Simulation summary

Q: What does r2SCAN+rVV10 give for a hydrogen interstitial in CdBa2SbP (Cmc21, no. 36)?
A: The volume change on inserting one H atom is 2.8 Å^3 and the change in total magnetic moment of the cell on adding one H atom is 0.00 Bohr magnetons.

Task: estimate the r²SCAN result for a hydrogen interstitial in GaIrOsTi (F-43m, no. 216).
Answer: volume change on inserting one H atom 4.5 Å^3 and change in total magnetic moment of the cell on adding one H atom 0.96 Bohr magnetons

Q: What does r2SCAN+rVV10 give for a hydrogen interstitial in SnAl2BeAs4 (Pmn21, no. 31)?
A: The volume change on inserting one H atom is 13.9 Å^3 and the change in total magnetic moment of the cell on adding one H atom is 0.00 Bohr magnetons.

Q: What does r²SCAN give for a hydrogen interstitial in gamma-Ge3N4 (Fd-3m, no. 227) (remark: in a cell of 28 atoms)?
A: The volume change on inserting one H atom is 7.9 Å^3.